{"formula": "monoclinic C7H6O3S", "sg": "P21/c", "xc": "r2SCAN+rVV10", "valence-band separation Ev1 − Ev2 [eV]": 0.00}
{"formula": "monoclinic LiPaI6", "sg": "C2", "xc": "r2SCAN+rVV10", "valence-band separation Ev1 − Ev2 [eV]": 0.11}
{"formula": "CsTiSe2S", "sg": "P-1", "xc": "r2SCAN+rVV10", "valence-band separation Ev1 − Ev2 [eV]": 0.29}
{"formula": "hexagonal Ba5Ta2O9Cl2", "sg": "P63/mmc", "xc": "r2SCAN", "valence-band separation Ev1 − Ev2 [eV]": 0.00}
{"formula": "monoclinic RbLiAg2Te2", "sg": "C2/m", "xc": "r2SCAN+rVV10", "valence-band separation Ev1 − Ev2 [eV]": 0.04}
{"formula": "monoclinic MgBe2F6", "sg": "C2/c", "xc": "r2SCAN", "valence-band separation Ev1 − Ev2 [eV]": 0.01}
{"formula": "orthorhombic MgInSb", "sg": "Pnma", "xc": "r2SCAN+rVV10", "valence-band separation Ev1 − Ev2 [eV]": 0.06}
{"formula": "monoclinic YAg3Sc2Te6", "sg": "C2/m", "xc": "r2SCAN+rVV10", "valence-band separation Ev1 − Ev2 [eV]": 0.00}